Computed values

## Sn2Ni3Sb2 (space group C2/m, no. 12), (001) face, 15.1 Å thick film
LDA results
average nearest-neighbor distance: 2.508 Å
film thickness t from the outermost nuclear positions: 13.26 Å
minimum distance between any two atoms: 2.394 Å

## InAlGa2P4 (space group Cm), (010) surface, 9.9 Å film
HSE06@PBE results
conduction band minimum below the vacuum level: 3.68 eV